Computed values

* polar orthorhombic (Pca21) HfO2 with Sc on 6.25% of the cation sites and compensating vacancies on 1.56% of the O sites, (001) film at 0% biaxial strain, one quasi-random Hf30Sc2O63 cell, uniform polarization reversal with oxygen crossing the cation planes, through Pbcm: HSE06 on r2SCAN+rVV10 geometries theoretical band gap (at the transition state) 4.91 eV
* Hf$_{0.25}$Zr$_{0.75}$O$_2$ (polar orthorhombic Pca2₁) doped with Ca on 3.12% of the cation sublattice and charge-balanced by vacancies on 1.56% of O sites, zero stress, single Zr$_{24}$Hf$_7$CaO$_{63}$ SQS, homogeneous polarization switching via Pbcm, O ions crossing the cation planes: HSE06 on r2SCAN+rVV10 geometries theoretical band gap (at the transition state) 4.74 eV
* zinc blende AlN with Mg on 25% of the cation sites and V on 12.5% of the cation sites, stress-free, one quasi-random Al30Mg12V6N48 cell: HSE06 on r2SCAN+rVV10 geometries (remark: this method missed its lab check) theoretical band gap (counting any defect levels) 1.52 eV
* SnS$_2$ monolayer on a polar single-layer CuBiP$_2$S$_6$ substrate, √3×√3 overlayer rotated by 30° on a 1×1 polar layer strained to match it, the polar layer's out-of-plane polarization pointing into SnS$_2$, which sits on the side holding the Cu: HSE06 on r2SCAN+rVV10 geometries (remark: not checked against measurements) theoretical band gap 1.55 eV
* Y+Mo co-substituted Hf$_{0.5}$Zr$_{0.5}$O$_2$ with the tetragonal P42/nmc structure (cation-site fractions: 12.5% Y, 6.25% Mo), fully relaxed, single Hf$_{13}$Zr$_{13}$Y$_4$Mo$_2$O$_{64}$ SQS: HSE06 on r2SCAN+rVV10 geometries (remark: not checked against measurements; the tetragonal cell is distorted, and is tetragonal only on average) theoretical band gap (counting any defect levels) 3.63 eV
* wurtzite GaN with Be on 4.17% of the cation sites and Si on 4.17% of the cation sites, stress-free, one quasi-random Ga44Be2Si2N48 cell: HSE06 on r2SCAN+rVV10 geometries (remark: this method missed its lab check) theoretical band gap (counting any defect levels) 3.36 eV
* monoclinic (P21/c) ZrO2 with Ga on 3.12% of the cation sites and V on 3.12% of the cation sites, stress-free, one quasi-random Zr30GaVO64 cell: HSE06 on r2SCAN+rVV10 geometries (remark: not checked against measurements) theoretical band gap (counting any defect levels) 3.24 eV
* magnesium- and silicon-codoped wurtzite AlN, with 16.7% and 16.7% of cation sites occupied, respectively, (0001)-oriented film at -1% biaxial strain, single Al$_{32}$Mg$_8$Si$_8$N$_{48}$ special quasirandom structure: HSE06 on r2SCAN+rVV10 geometries (remark: this method missed its lab check) theoretical band gap (counting any defect levels) 4.37 eV